At the r2SCAN+U shifted to the HSE06 gap level, NaCoAsCl6 in P312 shows an onset of direct absorption at 1 per μm of 3.70 eV, a calculated onset above band gap of 0.00 eV, an onset of direct absorption at 10 per μm of 3.77 eV, a direct absorption at 589 nm of 0.00 per μm and an efficiency of an ideal solar cell 0.5 μm thick by direct absorption of 0.5 %. At the r2SCAN shifted to the HSE06 gap level, the actinium silver chromium oxide AcAgCr2O8 in P-3m1 shows an onset of direct absorption at 1 per μm of 3.08 eV, a calculated onset above band gap of 0.01 eV, an onset of direct absorption at 10 per μm of 3.20 eV, a direct absorption at 589 nm of 0.00 per μm and an efficiency of an ideal solar cell 0.5 μm thick by direct absorption of 3.5 %. According to r2SCAN+U+rVV10 shifted to the HSE06 gap, Fe4(C2O4)(PO4)2·2H2O in P2_1/c has an onset of direct absorption at 1 per μm of 2.91 eV, a calculated onset above band gap of 0.01 eV, an onset of direct absorption at 10 per μm of 5.90 eV, a direct absorption at 589 nm of 0.00 per μm and an efficiency of an ideal solar cell 0.5 μm thick by direct absorption of 3.3 %. According to r2SCAN shifted to the HSE06 gap, the potassium gallium fluoride KGaF4 in Cmcm has an onset of direct absorption at 1 per μm of 8.28 eV, a calculated onset above band gap of 0.32 eV, an onset of direct absorption at 10 per μm of 8.95 eV, a direct absorption at 589 nm of 0.00 per μm and an efficiency of an ideal solar cell 0.5 μm thick by direct absorption of 0.0 %. According to r2SCAN+U shifted to the HSE06 gap, CrTiSbO6 in P4_2nm has an onset of direct absorption at 1 per μm of 3.62 eV, a calculated onset above band gap of 0.26 eV, an onset of direct absorption at 10 per μm of 4.28 eV, a direct absorption at 589 nm of 0.00 per μm and an efficiency of an ideal solar cell 0.5 μm thick by direct absorption of 0.9 %. According to r2SCAN+rVV10 shifted to the HSE06 gap, the cesium calcium neptunium chloride CsCaNpCl6 in P-31c has an onset of direct absorption at 1 per μm of 5.22 eV, a calculated onset above band gap of 1.28 eV, an onset of direct absorption at 10 per μm of 5.27 eV, a direct absorption at 589 nm of 0.00 per μm and an efficiency of an ideal solar cell 0.5 μm thick by direct absorption of 0.0 %. According to r2SCAN+rVV10 shifted to the HSE06 gap, Li3AgAt4 in I-42m has an onset of direct absorption at 1 per μm of 3.30 eV, a calculated onset above band gap of 0.02 eV, an onset of direct absorption at 10 per μm of 4.20 eV, a direct absorption at 589 nm of 0.00 per μm and an efficiency of an ideal solar cell 0.5 μm thick by direct absorption of 2.2 %. According to r2SCAN+rVV10 shifted to the HSE06 gap, C12H8N4NiO2 in P2_1/c has an onset of direct absorption at 1 per μm of 3.10 eV, a calculated onset above band gap of 0.06 eV, an onset of direct absorption at 10 per μm of 3.18 eV, a direct absorption at 589 nm of 0.00 per μm and an efficiency of an ideal solar cell 0.5 μm thick by direct absorption of 3.5 %. At the r2SCAN+U shifted to the HSE06 gap level, the zinc chromium vanadium oxide Zn2CrV3O8 in R-3 shows an onset of direct absorption at 1 per μm of 2.93 eV, a calculated onset above band gap of 0.20 eV, an onset of direct absorption at 10 per μm of 2.95 eV, a direct absorption at 589 nm of 0.00 per μm and an efficiency of an ideal solar cell 0.5 μm thick by direct absorption of 5.1 %. According to r2SCAN shifted to the HSE06 gap, SiO2 in I-42d has an onset of direct absorption at 1 per μm of 9.23 eV, a calculated onset above band gap of 1.51 eV, an onset of direct absorption at 10 per μm of 9.57 eV, a direct absorption at 589 nm of 0.00 per μm and an efficiency of an ideal solar cell 0.5 μm thick by direct absorption of 0.0 %. According to r2SCAN shifted to the HSE06 gap, the rubidium mercury gallium fluoride RbHgGaF6 in P312 has an onset of direct absorption at 1 per μm of 6.22 eV, a calculated onset above band gap of 1.04 eV, an onset of direct absorption at 10 per μm of 6.67 eV, a direct absorption at 589 nm of 0.00 per μm and an efficiency of an ideal solar cell 0.5 μm thick by direct absorption of 0.0 %. According to r2SCAN shifted to the HSE06 gap, RbPO3 in Pnma has an onset of direct absorption at 1 per μm of 7.90 eV, a calculated onset above band gap of 1.20 eV, an onset of direct absorption at 10 per μm of 8.84 eV, a direct absorption at 589 nm of 0.00 per μm and an efficiency of an ideal solar cell 0.5 μm thick by direct absorption of 0.0 %. At the r2SCAN shifted to the HSE06 gap level, LaMoBO6 in P2_1/c shows an onset of direct absorption at 1 per μm of 5.39 eV, a calculated onset above band gap of 0.28 eV, an onset of direct absorption at 10 per μm of 5.55 eV, a direct absorption at 589 nm of 0.00 per μm and an efficiency of an ideal solar cell 0.5 μm thick by direct absorption of 0.0 %. At the r2SCAN+U shifted to the HSE06 gap level, CeSmO2Cl2 in P4mm (remark: 4f levels left out) shows an onset of direct absorption at 1 per μm of 5.23 eV, a calculated onset above band gap of 1.83 eV, an onset of direct absorption at 10 per μm of 7.31 eV, a direct absorption at 589 nm of 0.00 per μm and an efficiency of an ideal solar cell 0.5 μm thick by direct absorption of 0.1 %. At the r2SCAN+U+rVV10 shifted to the HSE06 gap level, V2O3F3 in Cm shows an onset of direct absorption at 1 per μm of 3.05 eV, a calculated onset above band gap of 0.40 eV, an onset of direct absorption at 10 per μm of 4.65 eV, a direct absorption at 589 nm of 0.00 per μm and an efficiency of an ideal solar cell 0.5 μm thick by direct absorption of 3.1 %. According to r2SCAN+rVV10 shifted to the HSE06 gap, C3H11ClNOP in P-1 has an onset of direct absorption at 1 per μm of 6.70 eV, a calculated onset above band gap of 0.10 eV, an onset of direct absorption at 10 per μm of 7.25 eV, a direct absorption at 589 nm of 0.00 per μm and an efficiency of an ideal solar cell 0.5 μm thick by direct absorption of 0.0 %. According to r2SCAN+U+rVV10 shifted to the HSE06 gap, KCoBr2F in P2_1/m has an onset of direct absorption at 1 per μm of 4.26 eV, a calculated onset above band gap of 0.21 eV, an onset of direct absorption at 10 per μm of 4.85 eV, a direct absorption at 589 nm of 0.00 per μm and an efficiency of an ideal solar cell 0.5 μm thick by direct absorption of 0.0 %. At the r2SCAN shifted to the HSE06 gap level, YSc2IO8 in Cmmm shows an onset of direct absorption at 1 per μm of 3.77 eV, a calculated onset above band gap of 0.48 eV, an onset of direct absorption at 10 per μm of 4.97 eV, a direct absorption at 589 nm of 0.00 per μm and an efficiency of an ideal solar cell 0.5 μm thick by direct absorption of 0.7 %. At the r2SCAN+rVV10 shifted to the HSE06 gap level, the strontium calcium sulfide SrCaS2 in R-3m shows an onset of direct absorption at 1 per μm of 4.09 eV, a calculated onset above band gap of 0.71 eV, an onset of direct absorption at 10 per μm of 4.20 eV, a direct absorption at 589 nm of 0.00 per μm and an efficiency of an ideal solar cell 0.5 μm thick by direct absorption of 0.0 %. At the r2SCAN+rVV10 shifted to the HSE06 gap level, C13H14N6O2 in P-1 shows an onset of direct absorption at 1 per μm of 4.08 eV, a calculated onset above band gap of 0.12 eV, an onset of direct absorption at 10 per μm of 4.23 eV, a direct absorption at 589 nm of 0.00 per μm and an efficiency of an ideal solar cell 0.5 μm thick by direct absorption of 0.0 %. According to r2SCAN shifted to the HSE06 gap + spin-orbit coupling, Cs3Ca2I2Br5 in I4/mmm has an onset of direct absorption at 1 per μm of 5.26 eV, a calculated onset above band gap of 0.19 eV, an onset of direct absorption at 10 per μm of 5.68 eV, a direct absorption at 589 nm of 0.00 per μm and an efficiency of an ideal solar cell 0.5 μm thick by direct absorption of 0.0 %. At the r2SCAN shifted to the HSE06 gap level, CaTeO3 in P2_1 shows an onset of direct absorption at 1 per μm of 4.70 eV, a calculated onset above band gap of 0.28 eV, an onset of direct absorption at 10 per μm of 4.95 eV, a direct absorption at 589 nm of 0.00 per μm and an efficiency of an ideal solar cell 0.5 μm thick by direct absorption of 0.0 %. At the r2SCAN+rVV10 shifted to the HSE06 gap level, PTeCl9 in Ima2 shows an onset of direct absorption at 1 per μm of 3.11 eV, a calculated onset above band gap of 0.24 eV, an onset of direct absorption at 10 per μm of 3.24 eV, a direct absorption at 589 nm of 0.00 per μm and an efficiency of an ideal solar cell 0.5 μm thick by direct absorption of 3.5 %. At the r2SCAN shifted to the HSE06 gap level, the strontium copper uranium oxide Sr2CuUO6 in C2/m shows an onset of direct absorption at 1 per μm of 3.29 eV, a calculated onset above band gap of 0.04 eV, an onset of direct absorption at 10 per μm of 3.41 eV, a direct absorption at 589 nm of 0.00 per μm and an efficiency of an ideal solar cell 0.5 μm thick by direct absorption of 2.3 %.